Simulation summary

* As3CoFe2Mn3 (Amm2): DFT-PBE net spin moment 1.34 μ_B/atom
* AgCuF11Zr2 (Cmmm): DFT-r2SCAN net spin moment 0.00 μ_B/atom
* Gd2Pt12B5 (P1): DFT-r2SCAN (remark: the magnetic order is undecided) net spin moment 0.00 μ_B/atom
* Ac2FeAlO6 (P4/mmm): r²SCAN+U net spin moment 0.00 μ_B/atom